Task: estimate the B3LYP-D4/C-PCM result for the first intermediate in the aqueous cleavage of the Si-O bond of Si(OH)2F-OH by water (helped by H3PO4) (3 further explicit waters, etchant at 1 mol/L, associative path; at this point: adduct).
Answer: Si–O(leaving group) distance 1.656 angstrom

Q: What does B3LYP-D4/C-PCM give for the first reaction intermediate in the hydrolytic scission of the Si–O linkage of Si(OH)₃–OSi(OH)₃ (modelling SiO₂) by H2O in water (6 further explicit waters, in pure water, associative path; at this point: adduct)?
A: The Si–O(leaving group) distance is 1.661 angstrom.